First-principles data

* Na2CaOF2 in P4/mmm, +0.5% biaxial strain in the (001) plane: PBEsol minimum optical phonon frequency ω_min at the Γ point (imaginary modes negative) 107.0 cm-1, one-third of the trace of the high-frequency dielectric tensor 2.303, orientationally averaged refractive index in the long-wavelength limit 1.518, n_e − n_o 0.054
* Hf5Co4Ni in P4/mmm, +1% biaxial strain in the (001) plane: PBEsol net spin moment 0.0 μB per atom
* HfWCN in P3m1: PET-OMat-S (machine-learned potential) atomic volume 11 A^3/atom
* YScInN3 in I4mm, -3% biaxial strain in the (100) plane: HSE06 calculated VBM–CBM gap 1.6 eV
* LiCuO2 in P3m1, +5.4% shear strain between [11-20] and [0001]: PBEsol density of states within about 0.2 eV of the Fermi energy 1.107 states/eV per atom, avg. Fermi velocity v_F 1.285 10⁵ m/s
* CaPbTi2O6 in I-42m: PBEsol formation energy -2.8 eV/atom
* HfTaNbN3 in Imm2: r²SCAN density of states within about 0.2 eV of the Fermi energy 0.307 states/eV per atom
* MoAg in Cmmm: r²SCAN (remark: doubtful: it includes the strain energy of another functional's geometry) formation energy 0.5 eV/atom